DFT results

When a (010)-oriented surface of orthorhombic WTaSi4 in Cmmm (15.9 Å thick layer) is calculated with r2SCAN+SOC (remark: doubtful: it includes the strain energy of another functional's geometry), the specific surface energy is 2.31 J/m2.
Experiment gives SiC (phase not stated) a mean surface energy of 2.8 J/m² (ceramic). We ran r2SCAN+rVV10 on a (100)-oriented surface of orthorhombic silicon carbide (SiC) in Pmma (9.0 Å thick layer) (remark: doubtful: it includes the strain energy of another functional's geometry) and found that its specific surface energy is 1.85 J/m2.
We ran PBE on a (001)-oriented surface of tetragonal NbTiN2 in I41/amd (8.6 Å thick layer) (remark: doubtful: it includes the strain energy of another functional's geometry) and found that its specific surface energy is 1.22 J/m2.
When the (11-20) surface of Sr2N in R-3m (3.8 Å film) is calculated with r2SCAN+D3(BJ) (remark: doubtful: it includes the strain energy of another functional's geometry), the specific surface energy is 0.56 J/m2.
When a (001)-oriented surface of NaCl-type aluminum arsenide (15.9 Å thick layer) is calculated with r2SCAN (remark: doubtful: it includes the strain energy of another functional's geometry), the specific surface energy is 0.48 J/m2.
We ran PBE on the (100) surface of OsSnS in Pmn21 (6.1 Å film) (remark: doubtful: it includes the strain energy of another functional's geometry) and found that its specific surface energy is 1.26 J/m2.
When the (100) surface of Mg6SiGe2 in Immm (4.5 Å film) is calculated with PBE, the specific surface energy is 0.69 J/m2.
In experiments on Zr (α (hcp), P63/mmc), the mean surface energy is 1.9 J/m². When a (0001)-oriented surface of omega-phase zirconium (8.3 Å thick layer) is calculated with r2SCAN, the specific surface energy is 2.18 J/m2.
We ran PBE on a (11-20)-oriented surface of trigonal Mo2CrVN4 in P-3m1 (5.6 Å thick layer) (remark: doubtful) and found that its specific surface energy is 2.13 J/m2.
We ran MACE-MPA-0 (machine-learned potential) on the (100) surface of Co3Pd in Imm2 (7.7 Å film) and found that its specific surface energy is 1.99 J/m2.
We ran PBE on a (010)-oriented surface of orthorhombic SnGaCa2 in Amm2 (9.1 Å thick layer) (remark: doubtful: it includes the strain energy of another functional's geometry) and found that its specific surface energy is 0.82 J/m2.
When a (010)-oriented surface of orthorhombic hafnium silicate (HfSiO4) in Cmmm (13.0 Å thick layer) is calculated with PBEsol, the specific surface energy is 1.32 J/m2.